Calculations on Mn replacing Si (MnSi) in sinoite (disilicon dinitride oxide) (spin state with total moment 2 μB for defect charge +1 and 3 μB for defect charge 0) with HISS (remark: this method missed its lab check) yield a (+/0) thermodynamic transition level above the valence band edge of 1.08 eV and a (+/0) thermodynamic transition level below the conduction band edge of 6.35 eV.
With DFT-r2SCAN, we obtain for antisite Al on the N sublattice (AlN) in 2H-aluminium nitride (spin state with total moment 0 μB for defect charge +4 and 1 μB for defect charge +3) (remark: the same atoms are lower as another defect; one charge is never the lowest (negative U); an unsure charge correction; this method missed its lab check) a (4+/3+) thermodynamic transition level above the valence band edge of 1.90 eV and a (4+/3+) thermodynamic transition level below the conduction band edge of 3.01 eV.
Calculations on a N–Mg defect pair (NC–MgC) in cubic diamond (carbon) (minimum-energy configuration at every charge state) with DD-r²SCAN yield a (0/-) thermodynamic transition level above the valence band edge of 2.28 eV, a dε(0/-1)/dP, referenced to the VBM of 1 meV/GPa and a rate of change with pressure of E$_C$ − E$_T$ for the (0/-1) level of 4 meV/GPa.
With DD-r²SCAN, we obtain for an Y–Al defect pair (YZr–AlZr) in hafnium zirconate (HfZrO$_4$) in Pc (chemically ordered alloy, most stable configuration at every charge state) (remark: the pair may not be bound; its two charges lie on unlike sites or axes; not checked against measurements) a (0/2-) thermodynamic transition level above the valence band edge of 1.72 eV, a dε(0/-2)/dP, referenced to the VBM of -5 meV/GPa and a rate of change with pressure of E$_C$ − E$_T$ for the (0/-2) level of 18 meV/GPa.
With DFT-r2SCAN, we obtain for a H–Ca defect pair ($\mathrm{H_{i}}$–$\mathrm{Ca_{La}}$) in rhombohedral lanthanum aluminium oxide in R$\bar{3}$c (minimum-energy configuration at every charge state) (remark: the pair may not be bound; not checked against measurements) a (0/2-) thermodynamic transition level above the valence band edge of 3.72 eV.
Calculations on Bi incorporated on the Al sublattice in Al₇BN₈ in Cm (ordered-alloy cell, site 4b, N coordination number 4, mean interatomic distance to these N atoms 1.88 Å) with DFT-HSE06 (remark: spin-orbit coupling matters here, and is left out; a charge may not be stable; the carriers may be the host's own; the host's gap may be too narrow) yield a (-/2-) thermodynamic transition level above the valence band edge of 4.57 eV and a (-/2-) thermodynamic transition level below the conduction band edge of 0.47 eV.
With DD-r²SCAN, we obtain for Os replacing Ti (OsTi) in tetragonal strontium titanium trioxide in I4/mcm (spin state with total moment 0 μB for defect charge +4 and 1 μB for defect charge +3) (remark: depends on the cell's size; may include a distortion of the host itself) a (4+/3+) thermodynamic transition level above the valence band edge of 0.83 eV and a (4+/3+) thermodynamic transition level below the conduction band edge of 2.92 eV.
Calculations on a Cl–Cl defect pair (ClO–ClO) in cuprite (red copper oxide) (minimum-energy configuration at every charge state) with DD-r²SCAN (remark: not checked against measurements) yield a (+/0) thermodynamic transition level above the valence band edge of 0.45 eV, a dε(+1/0)/dP, referenced to the VBM of -111 meV/GPa and a rate of change with pressure of E$_C$ − E$_T$ for the (+1/0) level of 132 meV/GPa.
With DD-RSH-CAM, we obtain for Mg replacing Sn (MgSn) in ordered inverse spinel dizinc stannate in P4$_1$22 (remark: the carriers may be the host's own; a charge may not be stable; the host's gap may be too wide) a (2+/+) thermodynamic transition level above the valence band edge of 1.37 eV, a (2+/+) thermodynamic transition level below the conduction band edge of 3.41 eV, a (+/0) thermodynamic transition level above the valence band edge of 2.27 eV and a (+/0) thermodynamic transition level below the conduction band edge of 2.51 eV.
Calculations on Nb replacing Ga (NbGa) in zincblende gallium monophosphide in F$\bar{4}$3m (spin state with total moment 2 μB for defect charge 0 and 1 μB for defect charge -1) with DFT-r2SCAN (remark: the spin is unsure; this method missed its lab check) yield a (0/-) thermodynamic transition level above the valence band edge of 1.81 eV and a (0/-) thermodynamic transition level below the conduction band edge of 0.04 eV.
With DFT-HSE06, we obtain for OH on S's site in free-standing monolayer GeS (puckered) (remark: such values missed their lab check) a (+/0) thermodynamic transition level above the valence band edge of 1.17 eV, a (+/0) thermodynamic transition level below the conduction band edge of 1.29 eV, a defect level ε(+1/0) with respect to the vacuum level of -4.42 eV, a (0/-) thermodynamic transition level above the valence band edge of 1.61 eV, a (0/-) thermodynamic transition level below the conduction band edge of 0.85 eV and a defect level ε(0/-1) with respect to the vacuum level of -3.98 eV.
With DFT-r2SCAN, we obtain for a vacancy of Si next to interstitial H in alpha-quartz SiO2 in P3221 (in its lowest form at each charge) (remark: depends on the cell's size; not checked against measurements) a (0/-) thermodynamic transition level above the valence band edge of 2.36 eV, a dε(0/-1)/dP, referenced to the VBM of -205 meV/GPa and a rate of change with pressure of E$_C$ − E$_T$ for the (0/-1) level of 298 meV/GPa.
Calculations on Sb on Pb's site in rock-salt PbSe in Fm-3m with r²SCAN+rVV10 with HSE06 band edges + a hydrogenic model with r²SCAN's band mass (remark: spin-orbit coupling matters here, and is left out; this method missed its lab check) yield a (+/0) thermodynamic transition level above the valence band edge of 0.72 eV and a (+/0) thermodynamic transition level below the conduction band edge of 0.00 eV.
Calculations on Re replacing Zn (ReZn) in Zn$_3$MgSe$_4$ in P$\bar{4}$3m (chemically ordered alloy) with DD-RSH-CAM (remark: spin-orbit coupling matters here, and is left out; less sure for a partly filled d or f shell) yield a (2+/+) thermodynamic transition level above the valence band edge of 0.83 eV, a (2+/+) thermodynamic transition level below the conduction band edge of 2.54 eV, a (+/0) thermodynamic transition level above the valence band edge of 1.49 eV and a (+/0) thermodynamic transition level below the conduction band edge of 1.88 eV.
With dielectric-dependent range-separated hybrid r²SCAN, we obtain for an adjacent Fe-on-W and O-on-Se substitution pair in suspended monolayer 2H-WSe$_2$ (remark: such values missed their lab check) a (+/0) thermodynamic transition level above the valence band edge of 0.43 eV, a (+/0) thermodynamic transition level below the conduction band edge of 2.15 eV, a defect level ε(+1/0) with respect to the vacuum level of -5.34 eV, a (0/-) thermodynamic transition level above the valence band edge of 1.40 eV, a (0/-) thermodynamic transition level below the conduction band edge of 1.18 eV and a defect level ε(0/-1) with respect to the vacuum level of -4.37 eV.
With DFT-r2SCAN, we obtain for a Ge–C defect pair (GeSi–CSi) in β-trisilicon tetranitride (minimum-energy configuration at every charge state) (remark: not checked against measurements) a (-/2-) thermodynamic transition level above the valence band edge of 3.61 eV, a dε(-1/-2)/dP, referenced to the VBM of 16 meV/GPa and a rate of change with pressure of E$_C$ − E$_T$ for the (-1/-2) level of -2 meV/GPa.